{"formula": "Hf2Zr2VSe10", "sg": "C2/m, No. 12", "case": "freestanding sheet, 2 layers", "xc": "r2SCAN+D3(BJ)", "mean distance to the nearest neighbour [Å]": 2.613, "height between the outermost atoms [Å]": 9.420, "mean spacing of the layers [Å]": 6.150}
{"formula": "Pd2AgCu3", "case": "(101)-oriented film, about 8 Å thick ({310} on the underlying cubic axes), with Ni for the outermost Cu", "xc": "GGA-PBEsol", "mean distance to the nearest neighbour [Å]": 2.526, "height between the outermost atoms [Å]": 7.274, "distance from a replaced site to the nearest atom of the rest of the film [Å]": 2.438}
{"formula": "TaPtCuZn", "sg": "F-43m", "case": "(110) surface, 17.4 Å film", "xc": "r²SCAN", "mean distance to the nearest neighbour [Å]": 2.581, "distance between the film's outermost nuclei [Å]": 16.33, "shortest distance between two atoms [Å]": 2.490}
{"formula": "Ti3AuAl2(100) slab", "sg": "Cmmm, No. 65", "case": "7.8 Å film", "xc": "r²SCAN", "mean distance to the nearest neighbour [Å]": 2.699, "distance between the film's outermost nuclei [Å]": 5.895, "shortest distance between two atoms [Å]": 2.656}
{"formula": "La3PSe2(001) slab", "sg": "Immm, No. 71", "case": "6.4 Å film", "xc": "r²SCAN", "mean distance to the nearest neighbour [Å]": 2.961, "distance between the film's outermost nuclei [Å]": 4.410, "shortest distance between two atoms [Å]": 2.870}
{"formula": "Mg6AuZn", "sg": "I4/mmm", "case": "(100) surface, 11.4 Å film", "xc": "r²SCAN", "mean distance to the nearest neighbour [Å]": 2.856, "distance between the film's outermost nuclei [Å]": 9.830, "shortest distance between two atoms [Å]": 2.700}
{"formula": "Zr2TaFe", "case": "(110) film, about 9 Å thick, with Ru for the outermost Fe", "xc": "GGA-PBEsol", "mean distance to the nearest neighbour [Å]": 2.657, "height between the outermost atoms [Å]": 6.811, "distance from a replaced site to the nearest atom of the rest of the film [Å]": 2.579}
{"formula": "Sc5Bi(010) slab", "sg": "Cmmm, No. 65", "case": "20.9 Å film", "xc": "r²SCAN", "mean distance to the nearest neighbour [Å]": 3.170, "distance between the film's outermost nuclei [Å]": 19.15, "shortest distance between two atoms [Å]": 3.136}
{"formula": "orthorhombic YNiO3(001) slab", "case": "7.7 Å film", "xc": "r²SCAN", "mean distance to the nearest neighbour [Å]": 1.954, "distance between the film's outermost nuclei [Å]": 6.823, "shortest distance between two atoms [Å]": 1.850}
{"formula": "Ca2AgN(001) slab", "sg": "Cmcm, No. 63", "case": "4.9 Å film", "xc": "r²SCAN", "mean distance to the nearest neighbour [Å]": 2.499, "distance between the film's outermost nuclei [Å]": 2.510, "shortest distance between two atoms [Å]": 2.344}
{"formula": "PtPd2Cu(001) slab", "sg": "Cmcm, No. 63", "case": "9.6 Å film", "xc": "r²SCAN", "mean distance to the nearest neighbour [Å]": 2.626, "distance between the film's outermost nuclei [Å]": 7.727, "shortest distance between two atoms [Å]": 2.566}
{"formula": "Mg2AuAg", "case": "(110)-oriented film, about 9 Å thick, with Cd for the outermost Ag", "xc": "GGA-PBEsol", "mean distance to the nearest neighbour [Å]": 2.788, "height between the outermost atoms [Å]": 7.564, "distance from a replaced site to the nearest atom of the rest of the film [Å]": 2.879}
{"formula": "ordered PbSe0.6Te0.4(010) slab", "sg": "Immm, No. 71", "case": "12.5 Å film", "xc": "HSE", "mean distance to the nearest neighbour [Å]": 2.920, "distance between the film's outermost nuclei [Å]": 10.36, "shortest distance between two atoms [Å]": 2.821}
{"formula": "Ni5Ga6", "sg": "Immm", "case": "(001) surface, 5.9 Å film", "xc": "r²SCAN", "mean distance to the nearest neighbour [Å]": 2.436, "distance between the film's outermost nuclei [Å]": 4.249, "shortest distance between two atoms [Å]": 2.384}
{"formula": "Sc5RhGa4(110) slab", "sg": "P4/mmm, No. 123", "case": "4.7 Å film", "xc": "r²SCAN", "mean distance to the nearest neighbour [Å]": 2.789, "distance between the film's outermost nuclei [Å]": 2.746, "shortest distance between two atoms [Å]": 2.593}
{"formula": "Fe3CoPt4", "sg": "P4/mmm", "case": "(110) surface, 9.5 Å film", "xc": "r²SCAN", "mean distance to the nearest neighbour [Å]": 2.637, "distance between the film's outermost nuclei [Å]": 7.663, "shortest distance between two atoms [Å]": 2.604}